First-principles data

r²SCAN+rVV10 predicts that trigonal InPO$_4$ (space group P3$_1$21, no. 152) has an electron effective mass m* of 0.48 m_e.
PBE+D3(BJ) gives trigonal ordered GaTe$_{0.25}$Se$_{0.25}$S$_{0.5}$ (space group P3m1, no. 156) (remark: doubtful: the gap is so narrow that the bands may be inverted) an electron effective mass m* of 0.15 m_e.
DFT (PBE) gives orthorhombic Hf$_2$LaKO$_6$ (space group Amm2, no. 38) (remark: doubtful) an electron effective mass m* of 0.79 m_e.
DFT (PBEsol) gives hexagonal TlNaO (space group P6$_3$mc, no. 186) (under biaxial strain of +0.5% in the (0001) plane) an electron effective mass m* of 0.26 m_e.
optB88-vdW predicts that SrPbHf2O6 (space group I4mm) has an electron effective mass m* of 0.42 m_e.
DFT (PBEsol) gives trigonal AgRb$_2$I$_3$ (space group P-3m1, no. 164) an electron effective mass m* of 0.28 m_e.
DFT (PBEsol) predicts that tetragonal Ru$_2$Si$_3$ (space group P-4c2, no. 116) has an electron effective mass m* of 1.40 m_e. When Ru2Si3 (orthorhombic, Pbcn) is measured, the electron mass is 3.9 m_e (derived from temperature dependence of transport, Hall mobility and Seebeck).
r2SCAN meta-GGA predicts that monoclinic ordered Ge$_{0.5}$Si$_{0.5}$O$_2$ (space group P2$_1$, no. 4) has an electron effective mass m* of 0.57 m_e.
DFT (PBE) predicts that monoclinic MnCaO$_2$ (space group C2/m, no. 12) (under biaxial strain of -1.6% in the (001) plane) (remark: doubtful) has an electron effective mass m* of 1.04 m_e.
DFT-LDA predicts that Sr2ZrSnO6 (space group P4/mmm) has an electron effective mass m* of 0.31 m_e.
r²SCAN+rVV10 gives monoclinic Sn$_5$CdO$_6$ (space group Cm, no. 8) an electron effective mass m* of 0.41 m_e.
PBE+D3(BJ) gives monoclinic ordered Sn$_{0.5}$Ge$_{0.5}$F$_4$ (space group C2/m, no. 12) an electron effective mass m* of 0.65 m_e.
revTPSS predicts that HfZrTi2S8 (space group Cmm2) (remark: doubtful: the gap is so narrow that the bands may be inverted) has an electron effective mass m* of 0.33 m_e.
r²SCAN+rVV10 gives monoclinic Sc$_2$GeSiO$_7$ (space group Cm, no. 8) (under biaxial strain of +1.6% in the (001) plane) an electron effective mass m* of 2.07 m_e.
vdW-DF-cx gives trigonal InBiAu$_2$O$_4$ (space group P-3m1, no. 164) (remark: doubtful: the gap is so narrow that the bands may be inverted) an electron effective mass m* of 0.43 m_e.
r2SCAN meta-GGA predicts that orthorhombic ordered ZnS$_{0.2}$Se$_{0.4}$Te$_{0.4}$ (space group Imm2, no. 44) (under uniaxial strain of -2.4% in the [100] direction, other dimensions fixed) has an electron effective mass m* of 0.14 m_e.
DFT (PBE) gives an isolated sheet of ordered Sn$_{0.5}$Ge$_{0.5}$Bi$_2$Te$_4$ (+3% in-plane uniaxial strain perpendicular to the shortest lattice vector, other dimensions fixed) an electron effective mass m* of 0.11 m_e.
DFT-LDA gives Sn3S5Se (space group P3m1) (at 1 GPa) an electron effective mass m* of 0.29 m_e.
DFT (PBE) predicts that rhombohedral AlInO$_3$ (space group R3c, no. 161) has an electron effective mass m* of 0.27 m_e.
DFT (PBE) predicts that tetragonal SnO$_2$ (space group P4$_2$/nmc, no. 137) has an electron effective mass m* of 0.13 m_e. Experimentally, SnO2 (P42/mnm) has an electron mass of 0.3 m_e (density-of-states).
DFT (PBEsol) predicts that tetragonal ordered K$_{0.25}$Cs$_{0.75}$Br$_{0.25}$I$_{0.25}$Cl$_{0.5}$ (space group P4/mmm, no. 123) (strained +1.5% in shear between [001] and [100]) has an electron effective mass m* of 0.40 m_e.
DFT (PBE) gives orthorhombic GeSi$_2$O$_6$ (space group C222, no. 21) (lattice parameters set to SnSi$_2$O$_6$ values) an electron effective mass m* of 0.51 m_e.
DFT (PBEsol) predicts that ilmenite-type SnMgO$_3$ (under biaxial strain of -1% in the (0001) plane) has an electron effective mass m* of 0.29 m_e.
DFT (PBEsol) predicts that trigonal AlGaScN$_3$ (space group P3m1, no. 156) has an electron effective mass m* of 0.46 m_e.
DFT (PBEsol) predicts that tetragonal MgNaKF$_4$ (space group I4mm, no. 107) (under biaxial strain of -3.6% in the (001) plane, other dimensions fixed) has an electron effective mass m* of 0.57 m_e.
r²SCAN+D3(BJ) gives trigonal Se (space group P3221) (-0.75% uniaxial strain along [11-20]) an electron effective mass m* of 0.22 m_e.
DFT (PBEsol) gives monoclinic WO3 (space group P21/c) (-0.8% biaxial strain in the (001) plane) (remark: doubtful) an electron effective mass m* of 0.42 m_e. When unstrained WO3 (P21/c) is measured, the electron mass is 0.9 m_e (298 K, approximate value).
vdW-DF gives Mg2CaHgO4 (space group R3m) (at 20 GPa) an electron effective mass m* of 0.47 m_e.
DFT (PBEsol) predicts that trigonal AlKSiO$_4$ (space group P31c, no. 159) (under biaxial strain of -3% in the (0001) plane, other dimensions fixed) has an electron effective mass m* of 0.48 m_e.
DFT (PBE) gives Sr2CaTeO6 (space group C2/m) an electron effective mass m* of 0.53 m_e.
DFT (PBEsol) gives orthorhombic NaAs (space group P2$_1$2$_1$2$_1$, no. 19) (under an applied pressure of 2 GPa) an electron effective mass m* of 0.27 m_e.
DFT (PBE) gives monoclinic ordered Mg$_{0.375}$Cd$_{0.375}$Zn$_{0.25}$S (space group C2/m, no. 12) (under an applied pressure of 6 GPa) (remark: doubtful) an electron effective mass m* of 0.27 m_e.